First-principles data

Q: What does ωB97X-D3(BJ) give for gaseous S2Cl2⁺ (doublet, cation of: disulfur dichloride)?
A: The Hirshfeld charge on each Cl atom is 0.17 e, the Hirshfeld charge on each S atom is 0.33 e, the Hirshfeld spin population on each Cl atom is 0.08 and the Hirshfeld spin population on each S atom is 0.42.

Q: What does ωB97X-D3(BJ) give for gaseous (CH2SiCl2)2 (name: 1,1,3,3-tetrachloro-1,3-disilacyclobutane)?
A: The Hirshfeld charge on each Cl atom is -0.10 e, the Hirshfeld charge on each Si atom is 0.37 e and the Hirshfeld charge on each CH2 group is -0.16 e.